Formula	Symmetry	System	Functional	Remark	Result
perovskite CuRbF₃(100) slab	#140	11.8 Å film	HSE06 hybrid DFT	doubtful: it includes the strain energy of another functional's geometry	surface energy σ 0.22 J/m2
stannite ZnCu₂GeS₄	#121	Fe substitutional on Cu, 1 in 10	r2SCAN+rVV10	-	total magnetization of the cell 3 Bohr magnetons; highest spin magnetic moment among all atomic sites 2.722 Bohr magnetons
AlSF	#156	-	HSE06+D3	-	theoretical band gap 5.71 eV
Au₂LaGe₂	#139	Pd substitutional on Au, 1 in 10	r2SCAN meta-GGA	-	cell parameter a 4.456 Å; lattice parameter c 10.46 Å; average distance from the impurity site to the 4 nearest atoms 2.559 Å; volume change per atom -0.730 %
AlMg₃Pd₄	#229	-	AM05	doubtful: it includes the strain energy of another functional's geometry	ΔE_mix vs. Pm3̄m PdAl and Pm3̄m PdMg -12.35 meV/atom
Hf4NiSi	I422	neutral Hf vacancy, 24-atom cell, from the pure elements	HSE06 hybrid DFT	doubtful: it includes the strain energy of another functional's geometry	defect formation energy 3.25 eV
LaPdCuSn2	P4/nmm	-	MACE-MPA-0 (machine-learned potential)	-	lowest zone-centre optic mode frequency (negative when imaginary) -30.01 cm-1
MoPd8	I4/mmm	-	MACE-MPA-0 (machine-learned potential)	-	heat of formation -0.09 eV atom⁻¹
La2O	P4/mmm	(110) surface, 12.8 Å film	BEEF-vdW	-	work function φ 2.69 eV
PuSi(001) slab	#62	11.2 Å film	HSE06 hybrid DFT	doubtful: the result may have an error that comes from the set-up or the analysis	highest spin magnetic moment among all atomic sites 5.066 Bohr magnetons
Zr₅HfN₅(100) slab	#12	4.8 Å film	r2SCAN meta-GGA	-	⟨dNN⟩ 2.201 Å; slab thickness between the outermost nuclei 3.287 Å; shortest nearest-neighbor distance 2.193 Å
ordered Zr₁.₅Ti₀.₅MoN₃(110) slab	#12	8.9 Å film	DFT (PBEsol)	-	electronic DOS in a window of about ±0.2 eV centered on the Fermi energy 0.394 states/eV per atom
Mo₄W₂Nb	#107	-	PET-OMAD-S (machine-learned potential)	-	elastic stiffness constant C44 81.84 GPa; Poisson's ratio (Hill) 0.334; polycrystalline longitudinal sound velocity 5.447 km/s; polycrystalline transverse sound velocity 2.720 km/s; θD^el 362.7 K
Al₄Mg₈Ba	#139	neutral Mg monovacancy (10-fold site), 52-atom cell	DFT (PBEsol)	-	electronic DOS in a window of about ±0.4 eV centered on the Fermi energy 0.417 states/eV per atom
Pd₉Ca₃B₂Ge	#164	Al substitutional on B, 1 in 4	HSE06 hybrid DFT	-	electronic DOS in a window of about ±0.4 eV centered on the Fermi energy 0.274 states/eV per atom
Ti2MnFeRh2Al2	P-4m2	-	HSE06 hybrid DFT	-	electronic DOS in a window of about ±0.4 eV centered on the Fermi energy 0.210 states/eV per atom; spin polarisation near the Fermi level 26.62 %; highest spin magnetic moment among all atomic sites 3.368 Bohr magnetons
Ga₃FeMg₂	#63	-	r2SCAN meta-GGA	-	cell parameter a 5.375 Å; unit-cell parameter b 8.576 Å; lattice parameter c 8.463 Å; crystal density 5.340 g/cc; ⟨dNN⟩ 2.621 Å; shortest nearest-neighbor distance 2.499 Å
Cu₇Ge	#225	neutral Cu monovacancy (next to 12 Cu), 32-atom cell, Ge-rich	DFT (PBEsol)	-	defect formation energy 0.98 eV
MgYPt2	Fm-3m	-	SevenNet-l3i5 (machine-learned potential)	-	heat of formation -1.02 eV atom⁻¹
wurtzite CdO(112̄0) slab	-	9.1 Å film	HSEsol	-	electron affinity χ 5.17 eV
Al₈Mo₂Ti	#8	Ta substitutional on Ti, 1 in 5	HSE06 hybrid DFT	-	ΔE_sub 0.09 eV
Pd₂ZrMg	-	(110)-oriented film, about 9 Å thick, with Sn for the outermost Mg	MS1	doubtful	electronic DOS in a window of about ±0.2 eV centered on the Fermi energy 0.690 states/eV per atom
Ga₂Ag₂Mg₂Ba(112̄0) slab	#166	11.3 Å film	HISS	-	theoretical band gap 0.00 eV
Co4Pt3Pd2Ni	P4/mmm	-	EAM (force field)	-	atomic volume 12.9 Å^3/atom